Simulation summary

HSE06 + Boltzmann transport with a constant mean free path predicts that Sn7Ir5 [#107] (r2SCAN structure) (remark: not checked against measurements) has a three-axis average of the transverse orbital MR at a field-mean free path product of 100 T nm of 0.73 %, a three-axis average of the transverse orbital MR at a field-mean free path product of 1000 T nm of 15 %, an orbital contribution to the longitudinal magnetoresistance at Bλ = 100 T nm, averaged over x, y and z of 0.35 % and an orbital contribution to the longitudinal magnetoresistance at Bλ = 1000 T nm, averaged over x, y and z of 8.5 %.
ωB97X-D3(BJ) gives the product complex of the gas-phase protolysis Ir(EtCp)(cod) + N2H4 → Ir(NH2NH)(cod) + EtCpH (singlet; EtCpH: 1-ethylcyclopentadiene, cod: 1,5-cyclooctadiene) an Ir–C separation for the bond that undergoes scission in the reaction of 2.16 Å, a MBO of the Ir–C bond that breaks in the reaction of 1.33, a H–N separation for the bond that undergoes scission in the reaction of 2.63 Å, a MBO of the H–N bond that breaks in the reaction of 0.00, an Ir–N distance (bond formed in the reaction) of 2.05 Å and a bond order (Mayer) of the Ir–N bond formed on going from reactants to products of 1.22.
r²SCAN predicts that fluorine substituting for oxygen in amorphous indium gallium zinc oxide (In:Ga:Zn = 4:2:3) (charge +1, as a fluoride ion, with F bonded to In at 2.16 Å, Zn at 2.29 Å, In at 2.34 Å, In at 2.38 Å) (remark: a learned potential made the glass) has a maximum harmonic wavenumber ν̃_max of the defect atoms, host held fixed of 380 cm^-1 and a net Bader charge of that fluorine atom of -0.81 e.
r²SCAN+rVV10 predicts that an unsupported (101) nanosheet comprising 5 cationic layers of t-Hf0.5Zr0.5O2 (P42/nmc) (indexed on a 3.6 × 3.6 × 5.2 Å cell, Hf and Zr in alternate planes, with 1 NH3 taken up on each face per 45 Å² cell) (remark: not checked against measurements; it may have no barrier to the lower form; sensitive to the arrangement of H; only metastable) has an average bond length of 4-fold coordinated O at the surface with the lower vacuum level of 2.22 Å and a mean Bader partial charge of O with cation coordination number 4 at the lower-vacuum-level termination of -1.34 e.
r²SCAN with semicore states predicts that a Zn atom (bonded to 3 O at 1.84 to 1.91 Å) in low-density amorphous InGaZnO4 (4.75 g/cm³) (defect-free, quenched sample 3) (remark: such values missed their lab check; a learned potential made the glass) has a ⁶⁷Zn quadrupolar coupling constant C_Q of 52.9 MHz.
PBEsol ΔSCF on r²SCAN+rVV10 geometries gives a Cl atom (bonded to Si of the surface; one of 3 alike) of reacted NbCl5 (split into Cl2Nb (on Si) and 3 × Cl (on Si)) on bare Si(100), with buckled dimers (p(2×2)) (coverage 0.85 per nm²) (remark: its lab check passed, but had no case like this; other products may be lower) a Cl 2p3/2 BE (vs. E_vac of the adsorbate-free surface, one-point calibration to experiment) of 203.85 eV.
r²SCAN ΔSCF on r²SCAN+rVV10 geometries predicts that an N atom (in N2; bonded to N, and to Ta of the surface) of reacted N2O (split into N2 (on Ta) and O (on Ta)) on clean cubic TaN(100) in a distorted geometry (coverage 0.65 per nm²) (remark: not checked against measurements; the thin slab distorts; the surface is metastable, as it has a lower form; the slab is probably too thin, so it may be 0.4 eV off; other products may be lower) has a N 1s core-level shift vs. N-bonded N in gaseous N2O (adsorbate-free surface work function added to the binding energy) of -5.03 eV, a nitrogen 1s binding energy shift excluding final-state relaxation (measured from N bonded to one neighbouring N in N2O vapour, aligned to the vacuum level by adding the adsorbate-free work function) of 0.25 eV and a final-state contribution to the N 1s core-level shift relative to N bonded to N in gas-phase N2O after adding the work function of the adsorbate-free surface of -5.28 eV.
r²SCAN+rVV10 gives a C atom (bonded to 2 H, O and C; one of 2 alike) of gaseous tetrahydrofuran (THF) (isolated molecule) a distance from C to its nearest bonded H neighbour of 1.09 Å, a maximum C–H bond length of 1.10 Å, an interatomic distance between bonded C and O atoms of 1.43 Å and a r(C-C) of 1.52 Å.